Simulation summary

- Ti (P63/mmc), prismatic ⟨a⟩ edge dislocation, Burgers vector 1/3⟨11-20⟩, line along [0001], glide plane (1-100), dipole array with cores 23 Å apart: DFT-PBEsol (remark: not checked against measurements) line energy of the dislocation, sum of core energy and elastic strain energy 0.660 eV/Å, prelogarithmic factor Kb²/4π 0.215 eV/Å, volume change per unit length of dislocation 1.4 Å³/Å
- zinc telluride (ZnTe) (F-43m, no. 216), 30° Shockley partial dislocation, Burgers vector 1/6⟨112⟩, line along ⟨110⟩, glide plane (111), core structure: glide set, unreconstructed, dipole array with cores 20 Å apart: HSE06 on r2SCAN geometries (remark: not checked against measurements) total energy per unit length of dislocation line, E_core + Eel + ESF, Te/Zn core average 0.275 eV/Å
- aluminium arsenide (AlAs) (F-43m, no. 216), 90° Shockley partial dislocation, Burgers vector 1/6⟨112⟩, line along ⟨110⟩, glide plane (111), core structure: glide set, with the single-period reconstruction, dipole array with cores 20 Å apart: dielectric-dependent r2SCAN hybrid on r2SCAN geometries (remark: not checked against measurements; the cell has little or no gap, so it may not be converged; an electronic state is unsure) total energy per unit length of dislocation line, E_core + Eel + ESF, Al/As core average 0.689 eV/Å
- carborundum (SiC) (F-43m, no. 216), perfect 0° (screw) dislocation, Burgers vector 1/2⟨110⟩, line along ⟨110⟩, core structure: shuffle set, in the middle of a six-membered ring, dipole array with cores 15 Å apart: dielectric-dependent r2SCAN hybrid on r2SCAN geometries (remark: not checked against measurements) line energy of the dislocation, sum of core energy and elastic strain energy 2.249 eV/Å
- InN (P63mc), threading screw (c-type) dislocation, Burgers vector [0001], line along [0001], lowest core structure found, dipole array with cores 20 Å apart: HSE06 on r2SCAN geometries (remark: not checked against measurements; the cell has little or no gap, so it may not be converged; a split core, whose energy depends on the cell) line energy of the dislocation, sum of core energy and elastic strain energy 2.379 eV/Å
- germanium (Ge) (Fd-3m, no. 227), 90° Shockley partial dislocation, Burgers vector 1/6⟨112⟩, line along ⟨110⟩, glide plane (111), core structure: glide set, with the single-period reconstruction, dipole array with cores 20 Å apart: dielectric-dependent r2SCAN hybrid on r2SCAN geometries (remark: not checked against measurements) E_core + Eel + ESF per unit length of dislocation 0.540 eV/Å
- boron monoarsenide (BAs) (F-43m, no. 216), interstitial-type Frank partial dislocation, 1/3⟨111⟩ partial dislocation, line along ⟨110⟩, fault in the (111) plane, core configuration of lowest energy found, periodic dipoles with 17 Å between cores: dielectric-dependent r2SCAN hybrid on r2SCAN geometries (remark: not checked against measurements; the cell has little or no gap, so it may not be converged) total energy per unit length of dislocation line, E_core + Eel + ESF, As/B core average 1.982 eV/Å
- aluminium nitride (AlN) (P63mc, no. 186), edge-type threading dislocation, Burgers vector 1/3⟨11-20⟩, line along [0001], glide plane (1-100), core structure: open 10 ring, dipole array with cores 18 Å apart: HSE06 on r2SCAN geometries (remark: not checked against measurements) line energy of the dislocation, sum of core energy and elastic strain energy 2.800 eV/Å
- gallium monophosphide (GaP) (F-43m, no. 216), Frank partial at the edge of a vacancy-type faulted loop, 1/3⟨111⟩ partial dislocation, line along ⟨110⟩, fault in the (111) plane, core configuration of lowest energy found, periodic dipoles with 17 Å between cores: dielectric-dependent r2SCAN hybrid on r2SCAN geometries (remark: not checked against measurements; a split core, whose energy depends on the cell) total energy per unit length of dislocation line, E_core + Eel + ESF, Ga/P core average 1.067 eV/Å
- gallium mononitride (GaN) (P63mc, no. 186), 1/6⟨2-203⟩ Frank–Shockley partial, Burgers vector 1/6⟨2-203⟩, line along ⟨11-20⟩, fault plane (0001), core structure: 5/7 ring, with every atom fourfold, dipole array with cores 16 Å apart: dielectric-dependent r2SCAN hybrid on r2SCAN geometries (remark: not checked against measurements) total energy per unit length of dislocation line, E_core + Eel + ESF, Ga/N core average 2.182 eV/Å
- zinc monoxide (ZnO) (P63mc, no. 186), 90° Shockley partial on (0001), b = 1/3⟨1-100⟩, line direction ⟨11-20⟩, slip plane (0001), lowest-energy core structure found, dislocation dipole array with core separation 15 Å: dielectric-dependent r2SCAN hybrid on r2SCAN geometries (remark: not checked against measurements; the cell has little or no gap, so it may not be converged; a split core, whose energy depends on the cell; an electronic state is unsure) total energy per unit length of dislocation line, E_core + Eel + ESF, O/Zn core average 0.834 eV/Å
- boron monophosphide (BP) (F-43m, no. 216), Frank partial at the edge of a vacancy-type faulted loop, Burgers vector 1/3⟨111⟩, line along ⟨110⟩, fault plane (111), core structure: 5/7 ring, with every atom fourfold, dipole array with cores 13 Å apart: HSE06 on r2SCAN geometries (remark: not checked against measurements; the cell has little or no gap, so it may not be converged; an electronic state is unsure) total energy per unit length of dislocation line, E_core + Eel + ESF, B/P core average 2.323 eV/Å
- Hf (P63/mmc), prismatic ⟨a⟩ edge dislocation, Burgers vector 1/3⟨11-20⟩, line along [0001], glide plane (1-100), dipole array with cores 24 Å apart: DFT-PBEsol (remark: not checked against measurements) line energy of the dislocation, sum of core energy and elastic strain energy 0.890 eV/Å, prelogarithmic factor Kb²/4π 0.364 eV/Å, volume change per unit length of dislocation 2.4 Å³/Å
- ZnSe (F-43m), perfect screw dislocation, Burgers vector 1/2⟨110⟩, line along ⟨110⟩, core structure: shuffle set, in the middle of a six-membered ring, dipole array with cores 20 Å apart: HSE06 on r2SCAN geometries (remark: not checked against measurements) line energy of the dislocation, sum of core energy and elastic strain energy 0.539 eV/Å
- Ta (Im-3m), 1/2⟨111⟩ edge dislocation, Burgers vector 1/2⟨111⟩, line along ⟨112⟩, glide plane (110), dipole array with cores 25 Å apart: RPBE on PBEsol geometries (remark: not checked against measurements) line energy of the dislocation, sum of core energy and elastic strain energy 1.081 eV/Å
- indium monophosphide (InP) (F-43m, no. 216), pure-edge Lomer dislocation with b = a/2⟨110⟩, Burgers vector 1/2⟨110⟩, line along ⟨110⟩, glide plane (001), core structure: 5/7 ring, dipole array with cores 21 Å apart: dielectric-dependent r2SCAN hybrid on r2SCAN geometries (remark: not checked against measurements; the crystal between the cell's cores is strongly sheared) E/L (core + elastic), In/P core average 0.979 eV/Å